formula & system & theory & remark & result \\
\hline
rutile TiO$_{2}$ supercell (8 formula units) containing 1 oxygen vacancy and 2 Ga substituting for Ti & film orientation: (110), biaxial strain: 0%, space group: Cm, configuration: lowest in energy found, axes: ideal rutile with a ≤ b, conditions: single domain, 0 K, fixed strain & r2SCAN+rVV10 with PBEsol's Born charges and ε∞ & this method missed its lab check; functionals disagree on whether it's polar; for one orientation of the dopants; the cell is polar, so this may be a frozen ferroelectric's response; r2SCAN+rVV10 missed a lab check of how strain shifts anatase's soft mode; undoped rutile TiO2 comes out much too soft & out-of-plane induced polarization at 1 MV/cm (softer sense) 9.28 μC/cm²; energy stored per unit volume at a through-thickness field of 1 MV/cm of the softer polarity 4.95 J/cm³ \\
4H-SiC & point defect Co$_\text{Si}$, 4H polytype, charge 0, spin 1/2, on the hexagonal site of Si, about Cs symmetry, nucleus: C with 4 Si at 1.87 to 1.89 Å, 4.76 Å from the atom with the most spin & PBEsol on HSE06 geometries & may be spin-contaminated & ¹³C Fermi contact term a 6.97 MHz; axial component b of the carbon-13 hyperfine tensor (A∥ = a + 2b) 1.24 MHz; ∫(ρ↑ − ρ↓) dV over the atom's Voronoi cell 0.012 electrons \\
Ta(NH$_{3}$)F$_{5}$* dissociation to Ta(NH$_{2}$)F$_{5}$* + H* over ε-TaN(10$\bar{1}$1) with N termination & - & optB88-vdW//rev-vdW-DF2 & this method puts whole depositions too far uphill; a bond is so stretched that an adsorbate may be little more than its pieces & ΔE of reaction with adsorbates at infinite separation -0.51 eV \\
reaction 2 RuCl4(g) + 17 SiH2Cl2(g) → Ru2Si3(s) + 14 SiHCl3(g) + 10 H2(g) & - & optB88-vdW//rev-vdW-DF2 & this method missed its lab check, putting depositions too far uphill & reaction energy (electronic) -13.36 eV; reaction free energy at 200 °C with each gas at 1 bar -15.12 eV; reaction free energy at 300 °C with each gas at 1 bar -15.41 eV; reaction free energy at 400 °C with each gas at 1 bar -15.73 eV \\
gaseous c-C5H10⁺ & doublet, cation of: cyclopentane & ωB97X-D3(BJ) & - & minimum Hirshfeld charge on a single CH$_{2}$ group 0.11 e; most positive Hirshfeld fragment charge of any CH$_{2}$ unit 0.32 e; lowest CH$_{2}$ group spin population (Hirshfeld) 0.05; highest integrated spin density on one CH$_{2}$ moiety (Hirshfeld partitioning) 0.41 \\
otherwise Cl-passivated Ge(001)-2×1 surface & reaction H* + H* → H2(g) (recombinative desorption) at the two atoms of one dimer (Ge-H and Ge-H), slab model with a 2.56 nm² lateral cell & RPBE//r2SCAN+rVV10 & r2SCAN+rVV10 missed its lab check on barriers & activation energy barrier (E$_{a}$) 1.93 eV; reverse reaction barrier relative to the adsorbed product state 1.08 eV \\
the gas-phase dissociative ionization e⁻ + PbI3 → PbI2 + I⁺ + 2 e⁻ & - & CCSD(T)//ωB97X-D3(BJ) & not checked against measurements & minimum energy thermochemically required for the reaction at 0 K 10.75 eV \\
Ar–Mo pair (neutral atoms, isolated) & state: lowest found, energy reference: free atoms & scalar-relativistic CCSD(T) & not checked against measurements & interatomic potential at 2.4 Å 0.837 eV; interatomic potential at 2.6 Å 0.446 eV; interatomic potential at 2.8 Å 0.241 eV; interatomic potential at 3 Å 0.128 eV; interatomic potential at 3.25 Å 0.051 eV; interatomic potential at 3.5 Å 0.013 eV \\
AlMe3 adsorbed on α-cristobalite SiO2(101) with 4.9 single silanols per nm² & associative (non-dissociative) adsorption at 0.61 nm⁻² & RPBE-D3//r2SCAN+rVV10 & the same calculation in r2SCAN+rVV10 missed its lab check & adsorption energy with respect to half a free trimethylaluminium dimer -0.46 eV \\
bare Ru(0001) surface & F atom (bonded to Ta; F-Ta 1.87 Å) of intact adsorbed TaF5, surface concentration Γ = 0.99 nm⁻² & PBEsol ΔSCF on r2SCAN+rVV10 geometries & its lab check passed, but had no case like this & F 1s binding energy (referenced to the Fermi level, calibrated to one measured line) 684.35 eV \\
alpha-Al$_{2}$O$_{3}$ & (N$_\text{O}$ + N$_\text{O}$) complex, charge -1, spin 1/2, about C1 symmetry, nucleus: Al with 5 O at 1.87 to 1.98 Å and 1 N at 1.88 Å, 1.88 Å from the atom with the most spin & r2SCAN on HSE06 geometries & the isotropic part lacks core polarization & isotropic ²⁷Al HFCC -18.5 MHz; ²⁷Al anisotropic hyperfine constant b (A∥ = a + 2b) 1.32 MHz \\
TS of the silylation SiH$_{3}$N(CH$_{3}$)$_{2}$(g) + SiH$_{4}$(g) → CH$_{3}$N(CH$_{3}$)SiH$_{2}$SiH$_{3}$(g) + H$_{2}$(g) & on the singlet potential energy surface & ωB97X-D3(BJ) & - & modulus of the imaginary frequency ω‡ 1207 cm⁻¹; d(Si–H) of the additional bond between the reactants 1.74 Å; bond order (Mayer) of the additional Si···H bonding interaction between the reactants 0.20; net Hirshfeld charge on the first reactant moiety 0.01 e \\